First-principles data

Ni₂ReAl (I4/mmm) (nonmagnetic calculation) was studied in r²SCAN, where its calculated band gap equals 0.00 eV.

Within r²SCAN+rVV10, GaReI₆ (P1̄) is found to have a calculated band gap of 1.00 eV.